First-principles data

mBEEF predicts that monoclinic Al2ScYN4 (space group C2/m) (under biaxial strain of +1.2% in the (010) plane) has a theoretical band-gap energy of 1.40 eV.
r2SCAN meta-GGA predicts that OsSi4P4 (space group P1) (-3% uniaxial strain along [010]) has a lattice parameter a of 4.987 angstrom, a b-axis lattice constant of 5.468 angstrom, a c of 6.211 angstrom, a ρ of 4.739 g cm⁻³, a mean nearest-neighbor separation of 2.254 angstrom and a d_min(P–first shell) of 2.200 angstrom.
vdW-DF2 predicts that NaHSe (space group I4mm) has a lowest Γ-point phonon frequency excluding acoustic modes (imaginary reported as negative) of 90.03 1/cm.
HSE06 hybrid DFT predicts that Zr3Au2Cd (space group P4/mmm) (remark: without LO-TO splitting) has a highest-frequency Γ mode without LO–TO splitting of 170 1/cm.
DFT (PBEsol) predicts that rhombohedral YLi2O6I (space group R-3) (at 16 GPa) has a theoretical band-gap energy of 3.40 eV.
HSE06 hybrid DFT gives Al2TeSe4 (space group I4/m) (-2% uniaxial strain along [110]) a theoretical band-gap energy of 2.24 eV.
sX-LDA gives trigonal SnLi2F6 (space group P-31m) an atomic volume of 9.7 A^3/atom.
PET-OMAD-S (machine-learned potential) predicts that orthorhombic AgRh2Ca2 (space group Immm) has an atomic volume of 20.5 A^3/atom.
r2SCAN meta-GGA gives orthorhombic Fe2RuCoSr2Si4 (space group C222) an enthalpy of formation of -0.38 eV atom⁻¹.
HLE17 gives CaIn2Se4 (space group I422) an electron band mass of 0.27 mₑ.
PBEsol+D3(BJ) gives tetragonal Al2GaP2As (space group I-4m2) (under biaxial strain of +4.5% in the (001) plane) a strain energy per atom of 29.43 meV/atom and a half-trace of the in-plane stress tensor (compression negative) of 4.828 GPa.
DFT (PBEsol) gives orthorhombic AlGa2P2As (space group Imm2) a directionally averaged hole effective mass (harmonic mean) of 0.241 mₑ, a Hill-averaged shear modulus GH of 47.56 GPa, an E_VRH of 119.2 GPa, an isotropic Poisson ratio (VRH) of 0.253 and a hardness (Vickers, empirical estimate) of 7.181 GPa.
r2SCAN meta-GGA predicts that tetragonal AuCaBa2 (space group P4/mmm) has a ρ of 4.979 g cm⁻³, a mean nearest-neighbor separation of 3.581 angstrom, a lattice parameter a of 4.045 angstrom, a c of 10.43 angstrom and an average nearest-neighbor distance at the 12-coordinate Ca site of 4.275 angstrom.
DFT (PBEsol) predicts that tetragonal RuTa5 (space group P4/mmm) has an average DOS within approximately ±0.2 eV of the Fermi level of 0.711 states/eV per atom, an intraband plasma frequency ωp (isotropic average) of 6.191 eV, an in-plane Drude plasma frequency of 6.909 eV, a Drude ħω_p (c-axis component) of 4.416 eV, a bulk resistivity × MFP, directional mean of 8.015 10⁻¹⁶ Ω m² and a ρλ figure of merit for basal-plane transport of 6.324 10⁻¹⁶ Ω m².
SevenNet-l3i5 (machine-learned potential) predicts that tetragonal Mo4Nb5Ta3 (space group I4/mmm) has a polycrystalline shear wave velocity of 1.461 km s⁻¹ and a Debye temperature ΘD from the average sound velocity of 191.1 K.
LDA (VWN) gives L12 Co3Ti (space group Pm-3m) (under biaxial strain of -1.5% in the (001) plane) a magnetic moment per atom of 0.00 μB per atom.
In the lab, Bi2S3 (Pnma) shows a smallest direct gap of 1.7 eV (electrodeposited film). rVV10 gives Bi2S3 (space group P21/c) (remark: doubtful: it relaxed to a cell whose proportions differ from the given one's by over 8%) a theoretical lowest direct bandgap of 0.493 eV.
r2SCAN meta-GGA predicts that orthorhombic Al4PNSb2 (space group Amm2) has an enthalpy of formation of -0.31 eV atom⁻¹.
HSE06 hybrid DFT gives tetragonal SnCa2SiAs4 (space group I-4) an atomic volume of 26.9 A^3/atom.
SevenNet-0 (machine-learned potential) gives Al2GaPO7 (space group Cm) a polycrystalline shear wave velocity of 4.266 km s⁻¹ and a Debye temperature ΘD from the average sound velocity of 643.4 K.
DFT (PBEsol) predicts that orthorhombic Nb2S5 (space group Fdd2) (remark: doubtful) has a directionally averaged hole effective mass (harmonic mean) of 1.054 mₑ.
HSE06 hybrid DFT predicts that triclinic HgCaAs (space group P-1) has an atomic volume of 25.9 A^3/atom.
r2SCAN meta-GGA gives tetragonal Cu4ZrHfMg2 (space group P4/mmm) a ρ of 7.517 g cm⁻³, a mean nearest-neighbor separation of 2.730 angstrom, a lattice parameter a of 4.470 angstrom, a c of 6.330 angstrom and an average nearest-neighbor distance at the 8-coordinate Cu site of 2.739 angstrom.
r2SCAN meta-GGA predicts that Hg2AlBiO6 (space group R3) (on the lattice of Cd2AlBiO6) (remark: without LO-TO splitting) has a highest-frequency Γ mode without LO–TO splitting of 628 1/cm.